{"compound": "TiNbMo2", "space_group": "Fm-3m", "system": "neutral Ti-on-Nb antisite, 32-atom cell, from the pure elements", "method": "GGA-PBEsol", "E_f [eV]": 0.20}
{"compound": "Au8Ag3Ga2", "space_group": "Cmmm", "system": "neutral Ag vacancy (10-fold site), 26-atom cell, from the pure elements", "method": "r²SCAN", "E_f [eV]": 0.69}
{"compound": "Pt7Sn", "space_group": "Fm-3m", "system": "neutral Pt vacancy (next to 12 Pt), 32-atom cell, Pt-rich", "method": "r²SCAN", "remark": "doubtful", "E_f [eV]": 1.15}
{"compound": "trigonal Cd2ZnS2Se", "space_group": "P3m1", "system": "neutral interstitial F, 24 atoms per supercell, pure elements as reference", "method": "r²SCAN", "E_f [eV]": -1.94}
{"compound": "tetragonal Ca2InBi5", "space_group": "I4/mmm", "system": "neutral In self-interstitial, 32 atoms per supercell, pure elements as reference", "method": "r2SCAN+D3(BJ)", "E_f [eV]": 1.46}
{"compound": "trigonal ordered ZnSe0.25Te0.75", "space_group": "P3m1", "system": "neutral antisite Te on the Se sublattice, 32 atoms per supercell, pure elements as reference", "method": "r²SCAN", "E_f [eV]": 0.42}
{"compound": "Zr10AlSnSb4", "space_group": "C2", "system": "neutral Zr vacancy (6-fold site), 32-atom cell, from the pure elements", "method": "PET-OMAD-S (machine-learned potential)", "E_f [eV]": 1.85}
{"compound": "rhombohedral MgPb3S4", "space_group": "R-3m", "system": "neutral Pb vacancy (site 1 of 2), 32 atoms per supercell, pure elements as reference", "method": "rSCAN", "E_f [eV]": 2.53}
{"compound": "tetragonal MgVCo2", "space_group": "P4/mmm", "system": "neutral antisite Co on the vanadium sublattice, 32 atoms per supercell, pure elements as reference", "method": "PET-OMat-S (machine-learned potential)", "E_f [eV]": 0.88}
{"compound": "VNiGa", "space_group": "I4mm", "system": "neutral V-on-Ni antisite, 27-atom cell, from the pure elements", "method": "r2SCAN+rVV10", "remark": "doubtful", "E_f [eV]": 0.83}
{"compound": "rhombohedral Cu3TaS3Te", "space_group": "R3m", "system": "neutral S vacancy, 32 atoms per supercell, pure elements as reference", "method": "r2SCAN+D3(BJ)-ATM", "remark": "doubtful: it includes the strain energy of another functional's geometry", "E_f [eV]": 4.50}
{"compound": "tetragonal NbPt12Zn3", "space_group": "P4/mmm", "system": "neutral interstitial N, 32 atoms per supercell, pure elements as reference", "method": "PET-MAD-S 1.6 (machine-learned potential)", "E_f [eV]": 2.24}
{"compound": "tetragonal TaCu3Zn2", "space_group": "P4/mmm", "system": "neutral antisite Cu on the Ta sublattice, 24 atoms per supercell, pure elements as reference", "method": "MACE-MPA-0 (machine-learned potential)", "E_f [eV]": 0.58}
{"compound": "tetragonal YbCoIn5", "space_group": "P4/mmm", "system": "neutral antisite In on the Yb sublattice, 28 atoms per supercell, pure elements as reference", "method": "PET-OMat-S (machine-learned potential)", "E_f [eV]": 2.55}
{"compound": "hexagonal BaCuAs", "space_group": "P63/mmc", "system": "neutral As vacancy, 24 atoms per supercell, pure elements as reference", "method": "rMS-RPBEl", "remark": "doubtful: it includes the strain energy of another functional's geometry", "E_f [eV]": 3.32}
{"compound": "NbMo11Al4", "space_group": "Amm2", "system": "neutral Nb-on-Mo antisite (site 1 of 6), 32-atom cell, from the pure elements", "method": "r²SCAN", "E_f [eV]": -0.06}
{"compound": "trigonal Y3NiAl3Ge2", "space_group": "P31m", "system": "neutral antisite Ge on the Al sublattice, 27 atoms per supercell, pure elements as reference", "method": "GGA-PBEsol", "E_f [eV]": 0.20}
{"compound": "orthorhombic PdAu3", "space_group": "Pmm2", "system": "neutral Au vacancy (site 1 of 3), 32-atom host supercell, Pd-rich regime", "method": "GGA-PBEsol", "E_f [eV]": 0.75}
{"compound": "orthorhombic AuInTe2", "space_group": "Pbcn", "system": "neutral interstitial Li, 32 atoms per supercell, pure elements as reference", "method": "HSE06+D3(BJ)", "remark": "doubtful: it includes the strain energy of another functional's geometry", "E_f [eV]": -0.47}
{"compound": "cubic TiSiO4 (titanium orthosilicate)", "space_group": "F-43m", "system": "neutral antisite Ti on the Si sublattice, 24 atoms per supercell, pure elements as reference", "method": "SevenNet-0+D3(BJ) (machine-learned potential)", "E_f [eV]": 0.25}
{"compound": "hexagonal RuBr3 (ruthenium(III) bromide)", "space_group": "P63/mcm", "system": "neutral Br vacancy, 24-atom host supercell, Ru-rich regime", "method": "HSE", "remark": "doubtful: it includes the strain energy of another functional's geometry", "E_f [eV]": 0.80}
{"compound": "monoclinic Li3Tl2Br5", "space_group": "C2/m", "system": "neutral Br vacancy (site 1 of 3), 30 atoms per supercell, pure elements as reference", "method": "HSE", "remark": "doubtful: it includes the strain energy of another functional's geometry", "E_f [eV]": 3.66}
{"compound": "trigonal Ba2Au6Ge3", "space_group": "P31m", "system": "neutral Ge vacancy, 33 atoms per supercell, pure elements as reference", "method": "HSE", "remark": "doubtful: it includes the strain energy of another functional's geometry", "E_f [eV]": 0.38}
{"compound": "tetragonal Y3Zn", "space_group": "P4/mmm", "system": "neutral interstitial O, 32-atom host supercell, Y-rich regime", "method": "r²SCAN", "E_f [eV]": -6.19}
{"compound": "VCrPd14", "space_group": "P4/mmm", "system": "neutral Pd vacancy (site 3 of 5), 32-atom cell, from the pure elements", "method": "PET-OMat-S (machine-learned potential)", "E_f [eV]": 1.56}
{"compound": "orthorhombic ordered MgS0.25Te0.75", "space_group": "Pmm2", "system": "neutral Te vacancy (site 1 of 2), 32 atoms per supercell, pure elements as reference", "method": "mBEEF", "E_f [eV]": 3.97}
{"compound": "tetragonal ScCo2NiC", "space_group": "P4/mmm", "system": "neutral antisite Sc on the Ni sublattice, 30 atoms per supercell, pure elements as reference", "method": "HSE", "remark": "doubtful: it includes the strain energy of another functional's geometry", "E_f [eV]": 0.14}
{"compound": "monoclinic ordered In0.5Al0.5As0.25Sb0.75", "space_group": "Cm", "system": "neutral antisite As on the In sublattice (site 1 of 4), 48 atoms per supercell, pure elements as reference", "method": "SCAN+rVV10", "remark": "doubtful: it includes the strain energy of another functional's geometry", "E_f [eV]": 1.36}
{"compound": "cubic Ta7Ir", "space_group": "Pm-3", "system": "neutral Ta vacancy (12-fold site), 32-atom host supercell, Ta-rich regime", "method": "r²SCAN", "E_f [eV]": 3.39}
{"compound": "monoclinic ordered W0.5Mo0.5S1.5Se0.5", "space_group": "Cm", "system": "neutral Mo vacancy, 36 atoms per supercell, pure elements as reference", "method": "r2SCAN+D3(BJ)", "E_f [eV]": 6.76}
{"compound": "rhombohedral Hf2Ti3Rh", "space_group": "R-3m", "system": "neutral antisite Ti on the Hf sublattice, 24 atoms per supercell, pure elements as reference", "method": "WC", "remark": "doubtful: it includes the strain energy of another functional's geometry", "E_f [eV]": 0.37}
{"compound": "orthorhombic Ba3SnO", "space_group": "Imma", "system": "neutral O vacancy, 30 atoms per supercell, pure elements as reference", "method": "GGA-PBEsol", "E_f [eV]": 6.14}